Relaxed structures from a DFT study of a free-standing (10-10) film of 5 cation layers cut from hexagonal (P-3m1) La2O3; indexed on a 3.9 × 3.9 × 6.1 Å cell, bare

They can include metastable forms, forms that only their symmetry keeps from distorting, and reference structures, such as a clean host or a free molecule. Many lattices were held, and may come from another functional. Learned potentials proposed many of the starting structures, and made any amorphous part.

A film (10 La and 15 O atoms), relaxed in r2SCAN+rVV10:
25
Lattice="3.9274 0 0 0 6.0785 0 0 0 30.9" pbc="T T F"
O 2.229 3.736 7
La 0.317 4.644 7.5
O 1.866 0.079 8.964
O 0.052 3.813 9.665
La 3.912 1.428 9.852
La 2.002 4.543 10.857
O 1.963 2.174 10.984
O 0 0.038 11.951
La 1.958 1.495 13.191
O 1.964 3.963 13.197
O 3.924 2.147 14.324
La 0.001 4.59 14.322
O 1.96 0.002 15.457
La 3.919 1.492 16.591
O 3.924 3.935 16.588
O 1.957 2.119 17.716
La 1.962 4.588 17.722
O 3.92 6.044 18.961
O 1.957 3.91 19.93
La 1.919 1.54 20.055
La 0.009 4.655 21.061
O 3.869 2.268 21.244
O 2.054 6.004 21.949
La 3.607 1.439 23.408
O 1.696 2.354 23.9

A film (10 La and 15 O atoms), relaxed in r2SCAN+rVV10:
25
Lattice="3.9274 0 0 0 6.0785 0 0 0 30.7" pbc="T T F"
O 3.875 0.292 7.006
La 1.825 5.202 7.275
O 0.246 3.897 8.832
O 1.964 0.263 9.105
La 0.014 1.618 9.318
O 2.034 2.365 10.735
La 1.917 4.655 10.779
O 0.001 5.947 11.768
La 1.957 1.559 12.921
O 1.942 3.962 13.05
O 3.914 2.129 14.074
La 3.908 4.628 14.14
O 1.946 0.009 15.262
La 3.899 1.499 16.369
O 3.903 3.927 16.386
O 1.936 2.118 17.507
La 1.942 4.588 17.523
O 3.894 6.036 18.754
O 1.927 3.906 19.727
La 1.886 1.536 19.844
La 3.909 4.65 20.86
O 3.835 2.264 21.036
O 2.029 6.001 21.743
La 3.549 1.442 23.201
O 1.639 2.356 23.694

A film (10 La and 15 O atoms), relaxed in r2SCAN+rVV10:
25
Lattice="3.9274 0 0 0 6.0785 0 0 0 30.7" pbc="T T F"
O 2.234 3.679 7.014
La 0.325 4.602 7.496
O 1.869 0.042 8.949
O 0.058 3.783 9.661
La 3.917 1.397 9.835
La 2.008 4.511 10.849
O 1.969 2.141 10.966
O 0.006 0.011 11.94
La 1.964 1.462 13.171
O 1.97 3.932 13.186
O 0.002 2.125 14.306
La 0.007 4.553 14.322
O 1.966 6.043 15.43
La 3.922 1.426 16.553
O 0.003 3.926 16.617
O 1.956 2.094 17.641
La 1.974 4.498 17.768
O 0.01 0.111 18.922
La 1.924 1.404 19.912
O 2.039 3.694 19.955
La 0.017 4.441 21.37
O 1.965 5.797 21.587
O 0.251 2.163 21.855
La 1.818 0.859 23.416
O 3.873 5.77 23.686
